Calculated properties

Q: What does HSE06 give for MgZn2As2 (P-3m1)?
A: The calculated lowest direct bandgap is 1.57 eV.